Calculated properties

When a freestanding sheet of Mn2P2S3Te3 is calculated with DFT (PBEsol), the density of states within about 0.2 eV of the Fermi energy is 0.381 states/eV per atom, the spin polarisation near the Fermi level is 47.63 % and the maximum atom-resolved spin moment is 3.780 Bohr magnetons. When AlInO3 (Cm) is calculated with SCAN, the computed band gap is 2.58 eV. We ran r2SCAN meta-GGA on GaIn3As4 (R3m) (+0.8% (0001) biaxial strain) (remark: without LO-TO splitting) and found that its highest optical phonon frequency at Γ is 251 1/cm. When PdPtSi (F-43m) (uniaxial strain ∥ [001]: -3%) is calculated with rev-vdW-DF2 (remark: without LO-TO splitting), the highest optical phonon frequency at Γ is 327 1/cm. We ran HSE06@PBE on rock salt NaCl (Fm-3m) and found that its computed band gap is 6.48 eV. Experiment gives it a band gap of 8.8 eV (single crystal, approximate, from Wannier-Mott exciton series limit). When SrSn2 (P6/mmm) is calculated with DFT (PBEsol), the density of states within about 0.2 eV of the Fermi energy is 0.478 states/eV per atom, the C11 is 46.43 GPa, the C12 is 58.96 GPa, the C13 is 19.05 GPa, the C33 is 33.41 GPa and the C44 is 16.56 GPa. We ran MEAM (force field) on FeCoNi (I4mm) and found that its lowest zone-center optical phonon frequency (negative if imaginary) is 130.3 1/cm. When a freestanding sheet of Pt2SnS2Te3Se (uniaxial Δa/a0 = -1.2%, with a the shortest lattice vector) is calculated with r2SCAN+rVV10 (remark: doubtful), the ionization potential is 5.52 eV. We ran PBE+D3 on MgCdZnO3 (P3m1) (+1.5% uniaxial strain along [0001]) (remark: without LO-TO splitting) and found that its highest optical phonon frequency at Γ is 583 1/cm. We ran DFT-LDA on Mg3MnTe4 (P-4m2) and found that its lattice parameter a is 4.451 Å, its lattice constant c is 12.59 Å, its theoretical density is 4.248 g/cc and its mean distance to the closest neighbouring atom is 2.709 Å. When WSe3 (tungsten triselenide) (P6/mmm) is calculated with AM05, the density of states within about 0.4 eV of the Fermi energy is 0.747 states/eV per atom. When MoSeS (molybdenum sulfoselenide) (P-6m2) is calculated with PBE+D3(BJ), the heat of formation is -0.84 eV/atom. When InScN2 (Pmn2_1) is calculated with DFT (PBEsol), the lowest zone-center optical phonon frequency (negative if imaginary) is 97.35 1/cm, the ⟨ε∞⟩ is 6.977 and the static refractive index n(0) averaged over directions is 2.641. When Re3Al (Cmcm) is calculated with DFT (PBEsol), the heat of formation is 0.03 eV/atom. When rock-salt TiN (Fm-3m) is calculated with CHGNet 0.3.0 (machine-learned potential), the longitudinal sound velocity vl (polycrystalline) is 8.080 km s⁻¹, the S-wave velocity of the polycrystalline material is 3.707 km s⁻¹ and the elastic Debye temperature θD is 585.5 K. As measured, TiN (Fm-3m) has a longitudinal speed of sound of 9.4 km/s (Brillouin scattering), a transverse speed of sound of 5.72 km/s (Brillouin scattering) and a Debye temperature of 636 K (B1, calorimetric, computed per mole of metal atoms, not per mole of all atoms, low-temperature specific heat). We ran MACE-MPA-0 (machine-learned potential) on Ge9Si7 (P3m1) (+1% biaxial strain in the (10-10) plane) and found that its volume per atom is 22.4 Å³ per atom.